Simulation summary

BeCd4SSe4 (space group R3m) | DFT (r2SCAN) | electron effective mass m*: 0.13 m₀